First-principles data

compound & space group & case & theory & remark & smallest eigenvalue of the on-site force-constant matrix of Sb [eV/Å²] & intermediate principal on-site spring constant k_mid of antimony [eV/Å²] & on-site spring constant k_max of antimony in the direction of greatest stiffness [eV/Å²] \\
\hline
zinc-blende GaP & F-43m & Sb on Ga's site, neutral & r2SCAN & its structure depends on the supercell's size & 7.3 & 9.3 & 9.3 \\